Calculated properties

According to DFT-HSE06, Mg on Sc's site next to Zr on Sc's site in cubic Sc2O3 (space group Ia-3) (in its lowest form at each charge) (remark: the pair may not be bound; not checked against measurements) has a transition level above valence band (0/-2) of 5.42 eV, a pressure coefficient of the transition level's height above the valence band (0/-2) of 18 meV/GPa and a pressure coefficient of the transition level's depth below the conduction band (0/-2) of -10 meV/GPa.
According to DD-r2SCAN, a Si atom occupying a La lattice site in A-La2O3 (overall spin moment 1 μB when the defect charge is 0, 0 μB when it is -1, metastable arrangement when it is 0) (remark: one charge is never the lowest (negative U)) has a transition level above valence band (0/-1) of 4.21 eV and a transition level below conduction band (0/-1) of 1.82 eV.
According to G0W0@r2SCAN + r2SCAN relaxation energies, a Co interstitial defect in Al7BN8 (space group Cm) (alloy with ordered site occupancies) (remark: a lower state may be missing; less sure for a partly filled d or f shell; the host's gap may be too narrow; not converged with the cell's size; not checked against measurements) has a transition level above valence band (0/-1) of 4.57 eV.
At the DD-r2SCAN level, a C-on-Si antisite defect neighboring a C self-interstitial in 4H-SiC (ground-state structure at each charge state q) (remark: the spin is unsure; not checked against measurements) shows a transition level above valence band (+1/0) of 1.68 eV, a pressure coefficient of the transition level's height above the valence band (+1/0) of 5 meV/GPa and a pressure coefficient of the transition level's depth below the conduction band (+1/0) of -2 meV/GPa.
According to DFT-HSE06, a Ba atom occupying a Ga lattice site in zinc-blende GaSb (space group F-43m) (remark: an unsure finite-size correction; not converged with the cell's size; spin-orbit coupling matters here, and is left out; a charge may not be stable; not checked against measurements) has a transition level above valence band (+1/0) of 0.17 eV, a transition level below conduction band (+1/0) of 0.71 eV, a transition level above valence band (0/-1) of 0.28 eV and a transition level below conduction band (0/-1) of 0.60 eV.
At the rev-vdW-DF2 level, CH on Se's site in free-standing monolayer 1T-SnSe2 (remark: one charge is never the lowest in HSE06 (negative U); such values missed their lab check) shows a transition level above valence band (+1/0) of 0.50 eV, a transition level below conduction band (+1/0) of 0.21 eV, a transition level relative to the vacuum level (+1/0) of -5.67 eV, a transition level above valence band (0/-1) of 0.35 eV, a transition level below conduction band (0/-1) of 0.37 eV and a transition level relative to the vacuum level (0/-1) of -5.83 eV.
According to DD-RSH-CAM, Ni on Al's site in CuAu-ordered GaAlAs2 (space group P-4m2) (an ordered alloy) (remark: may be too deep; less sure for a partly filled d or f shell; this method missed its lab check) has a transition level above valence band (0/-1) of 0.33 eV and a transition level below conduction band (0/-1) of 1.68 eV.
According to DFT-r2SCAN, silver interstitial in amorphous AlN (ensemble mean over amorphous models, lowest-energy site in each) (remark: not checked against measurements; a learned potential made the glass) has a transition level above valence band (+1/-1) of 1.82 eV.
According to DFT-HSE06, a Pt interstitial defect in cubic SrTiO3 (remark: a lower state may be missing; spin-orbit coupling matters here, and is left out; less sure for a partly filled d or f shell; a charge may not be stable; the host's gap is unsure; this method missed its lab check) has a transition level above valence band (+4/+3) of 0.22 eV and a transition level below conduction band (+4/+3) of 3.12 eV.
At the DFT-r2SCAN level, a C atom occupying an O lattice site in HfO2 (space group Pca21) (O site, CN = 4 (Hf), d_avg = 2.18 Å, M = 1 μB (q = -1), 0 μB (q = -2)) (remark: this method missed its lab check) shows a transition level above valence band (-1/-2) of 2.37 eV and a transition level below conduction band (-1/-2) of 2.57 eV.
At the DFT-r2SCAN level, a Si atom occupying a Ga lattice site neighboring a H interstitial defect in zinc-blende GaAs (ground-state structure at each charge state q) (remark: the pair may not be bound) shows a transition level above valence band (+2/0) of 0.03 eV, a pressure coefficient of the transition level's height above the valence band (+2/0) of -41 meV/GPa and a pressure coefficient of the transition level's depth below the conduction band (+2/0) of 152 meV/GPa.
At the HISS level, N on O's site next to Zn on Ga's site in InGaZnO4 (space group P2/m) (with its cations ordered, on the O site with 1 Ga + 3 In neighbours at a mean 2.15 Å, net spin 1 μB at charge +3 and 2 μB at charge +2, in a metastable form at charge +2) (remark: it has rearranged away from the named sites; an unsure charge correction; this method missed its lab check) shows a transition level above valence band (+3/+2) of 3.55 eV and a transition level below conduction band (+3/+2) of 0.49 eV.
According to DD-RSH-CAM, interstitial Co in cubic Y2O3 (space group Ia-3) (remark: a lower state may be missing; less sure for a partly filled d or f shell; a charge may not be stable; the host's gap may be too wide; this method missed its lab check) has a transition level above valence band (+1/0) of 6.57 eV, a transition level below conduction band (+1/0) of 0.51 eV, a transition level above valence band (0/-1) of 6.64 eV and a transition level below conduction band (0/-1) of 0.44 eV.
At the r2SCAN with HSE06 band edges level, a Cd atom occupying a Ti lattice site in tetragonal perovskite BaTiO3 (remark: the perfect host is probably unstable at 0 K; the host's gap is unsure; the carriers probably lie mostly on the host's atoms) shows a transition level above valence band (0/-2) of 0.42 eV and a transition level below conduction band (0/-2) of 2.88 eV.
At the DFT-r2SCAN level, a Zn atom occupying a Cu lattice site neighboring the O vacancy in cuprite (Cu2O) (ground-state structure at each charge state q) (remark: one charge would lose its carrier to a band; not checked against measurements) shows a transition level above valence band (0/-1) of 1.00 eV, a pressure coefficient of the transition level's height above the valence band (0/-1) of 9 meV/GPa and a pressure coefficient of the transition level's depth below the conduction band (0/-1) of 9 meV/GPa.
At the DD-RSH-CAM level, interstitial Si in ZrO2 (space group Pca21) (remark: a lower state may be missing; the guest may have taken a host atom's site; this method missed its lab check) shows a transition level above valence band (-2/-4) of 5.66 eV and a transition level below conduction band (-2/-4) of 0.82 eV.
At the DFT-HSE06 level, a P atom occupying a S lattice site in zinc-blende ZnS (total spin moment of 0 μB in the +1 charge state and 1 μB in the 0 charge state) shows a transition level above valence band (+1/0) of 0.52 eV and a transition level below conduction band (+1/0) of 2.85 eV.
At the DFT-r2SCAN level, an extra Ir atom in amorphous SiOₓ with x = 1.75 (ensemble mean over amorphous models, lowest-energy site in each) (remark: not checked against measurements; the glass is a bond-switching model) shows a transition level above valence band (+1/0) of 2.19 eV and a transition level above valence band (0/-1) of 2.22 eV.
At the DD-r2SCAN level, Al on Si's site next to N on O's site in α-quartz SiO2 (space group P3221) (in its lowest form at each charge) (remark: its two charges lie on unlike sites or axes; not checked against measurements) shows a transition level above valence band (+1/0) of 2.75 eV.
At the DD-RSH-CAM level, an As interstitial defect in MgZn3Se4 (space group P-43m) (alloy with ordered site occupancies) (remark: a lower state may be missing; the guest may have taken a host atom's site; this method missed its lab check) shows a transition level above valence band (+3/+1) of 0.84 eV and a transition level below conduction band (+3/+1) of 2.54 eV.
According to r2SCAN with HSE06 band edges, a Na atom occupying a Ge lattice site in zinc-blende GeSi (remark: not converged with the cell's size; a charge may not be stable) has a transition level above valence band (0/-1) of 0.58 eV and a transition level below conduction band (0/-1) of 0.51 eV.
According to HSE06 (relaxed in HSE06), interstitial O in non-crystalline In-Zn oxide of metal ratio In:Zn = 5:1 (where, in charge state 0, a peroxide bond joins an O lying 2.26 and 2.33 Å from two In atoms to an O lying 2.06 Å from Zn and 2.29 and 2.36 Å from two In atoms) (remark: a learned potential made the glass; not checked against measurements, and a related check on crystals missed; one site in one model; includes a lasting rearrangement of the glass) has a transition level above valence band (0/-2) of 1.28 eV.
At the DD-r2SCAN level, the Ga vacancy neighboring a H interstitial defect in beta-Ga2O3 (on Ga bonded to 4 O at 1.84 Å on average, magnetization 1 μB per cell at charge -1 and 0 μB per cell at charge -2, not the lowest-energy form at charge -1) shows a transition level above valence band (-1/-2) of 2.33 eV and a transition level below conduction band (-1/-2) of 3.21 eV.
At the DFT-HSE06 level, a Sb atom occupying a P lattice site in InAlP2 (space group P-4m2) (remark: not converged with the cell's size; a charge may not be stable) shows a transition level above valence band (+1/0) of 0.01 eV and a transition level below conduction band (+1/0) of 2.26 eV.
According to HISS, an Ag atom occupying an Al lattice site in wurtzite AlN (space group P63mc) (total spin moment of 2 μB in the 0 charge state and 1 μB in the -1 charge state) (remark: this method missed its lab check) has a transition level above valence band (0/-1) of 2.06 eV and a transition level below conduction band (0/-1) of 4.55 eV.
According to dielectric-dependent range-separated hybrid r2SCAN, P_W point defect in suspended monolayer 2H-WSe2 (remark: such values missed their lab check) has a transition level above valence band (-1/-2) of 2.74 eV, a transition level below conduction band (-1/-2) of -0.16 eV and a transition level relative to the vacuum level (-1/-2) of -3.03 eV.
According to DD-PBE0 on r2SCAN geometries, nickel interstitial in amorphous Nb2O5 (ensemble mean over amorphous models, lowest-energy site in each) (remark: not checked against measurements; a learned potential made the glass; charge or spin leaves the guest in some cells; an electronic state is unsure) has a transition level above valence band (+1/0) of 4.00 eV.
At the DD-r2SCAN level, Ge on C's site next to interstitial H in C (space group Fd-3m) (net spin 1 μB at charge 0 and 0 μB at charge -1, in a metastable form at charge 0) (remark: the pair isn't bound at some charges) shows a transition level above valence band (0/-1) of 4.07 eV and a transition level below conduction band (0/-1) of 1.51 eV.
At the r2SCAN+rVV10 with HSE06 band edges level, a W atom occupying a Mg lattice site in Mg3CdTe4 (space group P-43m) (alloy with ordered site occupancies) (remark: spin-orbit coupling matters here, and is left out; less sure for a partly filled d or f shell; the host's gap may be too narrow) shows a transition level above valence band (+2/+1) of 1.06 eV, a transition level below conduction band (+2/+1) of 1.69 eV, a transition level above valence band (+1/-1) of 2.09 eV and a transition level below conduction band (+1/-1) of 0.66 eV.
At the DFT-HSE06 level, a Re atom occupying a Hf lattice site in zircon-type HfSiO4 (remark: spin-orbit coupling matters here, and is left out; less sure for a partly filled d or f shell; the carriers may be the host's own; a charge may not be stable; the host's gap may be too narrow) shows a transition level above valence band (-2/-3) of 6.77 eV and a transition level below conduction band (-2/-3) of 0.48 eV.
At the DFT-HSE06 level, a P interstitial defect in rhombohedral Bi2Te3 (space group R-3m) (remark: a lower state may be missing; spin-orbit coupling matters here, and is left out; this method missed its lab check) shows a transition level above valence band (+3/-1) of 0.49 eV and a transition level below conduction band (+3/-1) of 0.37 eV.
According to rev-vdW-DF2, Zr-site Co in free-standing 1T-ZrS2 single layer (remark: such values missed their lab check) has a transition level above valence band (+2/+1) of -0.52 eV, a transition level below conduction band (+2/+1) of 1.66 eV, a transition level relative to the vacuum level (+2/+1) of -7.12 eV, a transition level above valence band (+1/0) of -0.03 eV, a transition level below conduction band (+1/0) of 1.17 eV and a transition level relative to the vacuum level (+1/0) of -6.62 eV.